Simulation summary

1. Ga2Al2NP3 (P3m1): PET-OMat-S (machine-learned potential) V/N 18.2 Å³ per atom
2. RhCo3Ni2 (Amm2, orthorhombic): SevenNet-0 (machine-learned potential) V/N 11.5 Å³ per atom
3. Mn2Hg2SeTe3 (P3m1, trigonal): MACE-MPA-0 (machine-learned potential) V/N 33.7 Å³ per atom
4. Ni3AuS (Pm-3m): SOGGA V/N 13.4 Å³ per atom